- aqueous reaction of HF with Si(OH)3–NHSiF3 (a molecular model of silicon nitride) to cleave the Si–N linkage, 3 additional explicit water molecules, 1 M etchant, associative mechanism: PBE0-D3(BJ)/SMD//B3LYP-D4 (remark: this method missed its lab check; ωB97M-V's Si-N barriers are far below those from measured etch rates) free energy of activation ΔG_act (25 °C, max. rise from reactants or any prior minimum) 58.4 kJ mol⁻¹, log₁₀(k_TST/s⁻¹) per bond (25 °C, [etchant] = 1 M) 2.6